Calculated properties

At the mBEEF level, hexagonal germanium dioxide (uniaxial strain ∥ [11̄00]: +1.6%, transverse dimensions constant) shows a theoretical min. direct gap of 4.294 eV. Experiment gives unstrained GeO2 (hexagonal, quartz type, P3121) a band gap of 6.6 eV.